First-principles data

| Crystal | Space group | System | Functional | Remark | CBM effective mass [m0] | experiment |
|---|---|---|---|---|---|---|
| AlN | - | at p = 3 GPa | PBE+D3(BJ) | - | 0.31 | - |
| GaS | #166 | - | PBE+D3(BJ) | - | 0.19 | - |
| beta-Si3N4 | #176 | - | PBE+D3 | - | 0.50 | Si3N4 (amorphous): electron mass 0.5 m_e (film, approximate value) |
| ordered Zr0.25Hf0.75O2 | #10 | - | r²SCAN | doubtful | 0.97 | - |
| SnBr4 | #14 | shear strain of +1.5% between the [010] and [001] directions | rev-vdW-DF2 | - | 0.62 | - |
| Sn4Pt3PdTi4 | #215 | shear strain of +4.5% between the [110] and [001] directions | SCAN | - | 1.49 | - |
| MgZn4O5 | Cm | +2% biaxial strain in the (100) plane, other dimensions held | AM05 | - | 0.18 | - |
| ordered Ba0.5Sr0.5HfO3 | #44 | - | r²SCAN | - | 0.59 | - |